Simulation summary

PET-OMat-S (machine-learned potential) gives Al2Ga2In2N3AsP2 in P1 an E_form of -0.3 eV/atom.

rev-vdW-DF2 predicts that Pb2O3 in Pnma (remark: doubtful: it includes the strain energy of another functional's geometry) has an E_form of -1.1 eV/atom. Measurements on Pb2O3 (P21/c) find a formation enthalpy of -491.7 kJ/mol (298 K).

PET-MAD-S 1.6 (machine-learned potential) predicts that Zr2Ge in P4/nmm has an E_form of -0.7 eV/atom.

SCAN+rVV10 gives Ga2AlAsSb2 in C222 (remark: doubtful: it includes the strain energy of another functional's geometry) an E_form of -0.2 eV/atom.

HSE predicts that CdMgS2 in Cm (remark: doubtful: it includes the strain energy of another functional's geometry) has an E_form of -1.1 eV/atom.

BEEF-vdW gives Fe2CrCSn in P4/mmm (remark: doubtful: it includes the strain energy of another functional's geometry) an E_form of 0.1 eV/atom.

r²SCAN gives La8As3NS3 in R-3m an E_form of -1.9 eV/atom.

PET-OMat-S (machine-learned potential) predicts that AgPtNi5Ir in I2_12_12_1 has an E_form of 0.1 eV/atom.

WC predicts that CrAlLa6O2 in Fm-3m (remark: doubtful: it includes the strain energy of another functional's geometry) has an E_form of -1.2 eV/atom.

SevenNet-l3i5+D3(BJ) (machine-learned potential) predicts that elpasolite Cs2NaLaBr6 in Fm-3m has an E_form of -2.1 eV/atom.

PET-OMat-S (machine-learned potential) gives CdIn2SnAs3P in Cm an E_form of -0.2 eV/atom.

r2SCAN+SOC gives YTaN2 in P63/mmc (remark: doubtful: it includes the strain energy of another functional's geometry) an E_form of -1.6 eV/atom.

HSE06+D3(BJ) predicts that PtSn4S8Se2 in P3m1 (remark: doubtful: it includes the strain energy of another functional's geometry) has an E_form of -0.5 eV/atom.

PET-MAD-S 1.6 (machine-learned potential) predicts that Al3Ga5Sb8 in Cm has an E_form of -0.2 eV/atom.

PET-OMat-S+D3(BJ) (machine-learned potential) predicts that ScClI2 in C2/m has an E_form of -1.9 eV/atom.

HSE predicts that Rh6Mg2C in Fm-3m (remark: doubtful: it includes the strain energy of another functional's geometry) has an E_form of -0.4 eV/atom.

HSE gives Al3InP3Sb in Pm an E_form of -0.5 eV/atom.

PET-OMat-S (machine-learned potential) predicts that Co2Ge3Sn in Aem2 has an E_form of -0.1 eV/atom.

HSE gives Nb2W8Mo in C2/m (remark: doubtful: it includes the strain energy of another functional's geometry) an E_form of 0.0 eV/atom.

vdW-DF2 predicts that AlCoMn2 in F-43m has an E_form of -0.2 eV/atom.

MACE-MPA-0 (machine-learned potential) predicts that Zr8Cr2FePt in C222 has an E_form of -0.1 eV/atom.

r2SCAN+rVV10 gives Nb14PtSn in Cmmm an E_form of -0.1 eV/atom.

r2SCAN+rVV10 predicts that Ca4As7P in Cm (remark: doubtful: it includes the strain energy of another functional's geometry) has an E_form of -0.9 eV/atom.

PET-OMat-S (machine-learned potential) gives AlPdSrBa in R3m an E_form of -0.5 eV/atom.

GGA-PBEsol predicts that ReAgKBr6 in P312 has an E_form of -0.7 eV/atom.

r²SCAN predicts that Au4Ca3Ge2 in C2/m has an E_form of -0.7 eV/atom.

r²SCAN predicts that Sr5BaO6 in C2/m has an E_form of -3.0 eV/atom.

HSE gives Cd3ZnCs4As4 in I-42m an E_form of -0.5 eV/atom.

rev-vdW-DF2 gives Ga2Ba3 in C2/c (remark: doubtful: it includes the strain energy of another functional's geometry) an E_form of -0.4 eV/atom.

HSE predicts that FeMnS3 in P2_1/m (remark: doubtful: it includes the strain energy of another functional's geometry) has an E_form of -0.3 eV/atom.

GGA-PBEsol predicts that ScLuY2S6 in C2/m has an E_form of -2.1 eV/atom.

SevenNet-0 (machine-learned potential) predicts that AuPtNb10 in P-1 has an E_form of -0.1 eV/atom.